With PBEsol, we obtain for LuCuSi (P63/mmc) (wavelength: 633, thickness: 10) a yellowness (b*) of 20, a CIELAB chroma of 21, a flat-surface solar absorptance of 43 %, a visible light transmittance of a film 10 nm thick of 41 %, a hyperbolic bandwidth of 0.16 eV and a reflectivity difference ΔR between polarisations at λ = 633 nm of 1 points.
With r2SCAN, we obtain for LuSe2S (Cmcm) (wavelength: 633, thickness: 10) a yellowness (b*) of 13, a CIELAB chroma of 15, a flat-surface solar absorptance of 34 %, a daylight transmission through a film of thickness 10 nm of 75 % and a hyperbolic bandwidth of 2.69 eV.
With PBEsol, we obtain for CaGaSi (P-6m2) (wavelength: 555, thickness: 10) a yellowness (b*) of 5, a CIELAB chroma of 8, a flat-surface solar absorptance of 51 %, a visible light transmittance of a film 10 nm thick of 23 %, a hyperbolic bandwidth of 0.12 eV and a reflectivity difference ΔR between polarisations at λ = 555 nm of 9 points.
With PBEsol, we obtain for Li6Pt7Al16 (Fm-3m) (wavelength: 633, thickness: 10) a yellowness (b*) of 4, a CIELAB chroma of 5, a flat-surface solar absorptance of 45 %, a visible light transmittance of a film 10 nm thick of 37 %, a hyperbolic bandwidth of 0.00 eV and a reflectivity difference ΔR between polarisations at λ = 633 nm of 0 points.
With PBEsol, we obtain for CaHf2S4 (P2/m) (wavelength: 633, thickness: 10) a yellowness (b*) of -21, a CIELAB chroma of 21, a flat-surface solar absorptance of 56 %, a visible light transmittance of a film 10 nm thick of 71 %, a hyperbolic bandwidth of 0.95 eV and a reflectivity difference ΔR between polarisations at λ = 633 nm of 25 points.
With r2SCAN, we obtain for Y3Sc6Tl2PbC3 (P4/mmm) (wavelength: 633, thickness: 10) a yellowness (b*) of 0.00, a CIELAB chroma of 1, a flat-surface solar absorptance of 52 %, a visible light transmittance of a film 10 nm thick of 23 %, a hyperbolic bandwidth of 0.00 eV and a reflectivity difference ΔR between polarisations at λ = 633 nm of 9 points.
Calculations on Li5Cu2Ge2 (P-3m1) (wavelength: 633, thickness: 10) with PBE yield a yellowness (b*) of 27, a CIELAB chroma of 29, a flat-surface solar absorptance of 43 %, a visible light transmittance of a film 10 nm thick of 54 %, a hyperbolic bandwidth of 0.24 eV and a reflectivity difference ΔR between polarisations at λ = 633 nm of 4 points.
With PBEsol, we obtain for Na2Au2Sn (R-3m) (wavelength: 633, thickness: 10) a yellowness (b*) of 8, a CIELAB chroma of 10, a flat-surface solar absorptance of 33 %, a visible light transmittance of a film 10 nm thick of 26 %, a hyperbolic bandwidth of 0.00 eV and a reflectivity difference ΔR between polarisations at λ = 633 nm of 11 points.
Calculations on LuCo2Si2 (I4/mmm) (wavelength: 633, thickness: 10) with PBEsol yield a yellowness (b*) of 5, a CIELAB chroma of 8, a flat-surface solar absorptance of 43 %, a visible light transmittance of a film 10 nm thick of 38 %, a hyperbolic bandwidth of 0.00 eV and a reflectivity difference ΔR between polarisations at λ = 633 nm of 31 points.
Calculations on O1-lithium titanium disulfide (wavelength: 633, thickness: 10) with PBE yield a yellowness (b*) of 16, a CIELAB chroma of 19, a flat-surface solar absorptance of 64 %, a daylight transmission through a film of thickness 10 nm of 67 % and a hyperbolic bandwidth of 0.47 eV.
Calculations on MgNiB (Pnma) (wavelength: 250, thickness: 10) with PBEsol yield a yellowness (b*) of 14, a CIELAB chroma of 14, a flat-surface solar absorptance of 41 %, a visible light transmittance of a film 10 nm thick of 28 %, a hyperbolic bandwidth of 0.00 eV and a reflectivity difference ΔR between polarisations at λ = 250 nm of 10 points.
Calculations on TaNbS6 (Pm) (wavelength: 633, thickness: 10) with r2SCAN yield a yellowness (b*) of -2, a CIELAB chroma of 11, a flat-surface solar absorptance of 62 %, a visible light transmittance of a film 10 nm thick of 75 %, a hyperbolic bandwidth of 0.87 eV and a reflectivity difference ΔR between polarisations at λ = 633 nm of 23 points.
With PBEsol, we obtain for LuPt2Si (P63/mmc) (wavelength: 633, thickness: 10) a yellowness (b*) of 11, a CIELAB chroma of 13, a flat-surface solar absorptance of 45 %, a visible light transmittance of a film 10 nm thick of 44 %, a hyperbolic bandwidth of 0.00 eV and a reflectivity difference ΔR between polarisations at λ = 633 nm of 22 points.
Calculations on PtCu4Zn2 (Immm) (wavelength: 800, thickness: 10) with PBEsol yield a yellowness (b*) of 8, a CIELAB chroma of 8, a flat-surface solar absorptance of 25 %, a visible light transmittance of a film 10 nm thick of 36 %, a hyperbolic bandwidth of 0.00 eV and a reflectivity difference ΔR between polarisations at λ = 800 nm of 10 points.
With PBEsol, we obtain for Li2Au2Sn (R-3m) (wavelength: 633, thickness: 10) a yellowness (b*) of 11, a CIELAB chroma of 11, a flat-surface solar absorptance of 29 %, a visible light transmittance of a film 10 nm thick of 38 %, a hyperbolic bandwidth of 0.00 eV and a reflectivity difference ΔR between polarisations at λ = 633 nm of 18 points.
With r2SCAN, we obtain for Rh5CdZnIn37 (P4) (wavelength: 633, thickness: 10) a yellowness (b*) of 1, a CIELAB chroma of 1, a flat-surface solar absorptance of 26 %, a visible light transmittance of a film 10 nm thick of 16 %, a hyperbolic bandwidth of 0.00 eV and a reflectivity difference ΔR between polarisations at λ = 633 nm of 4 points.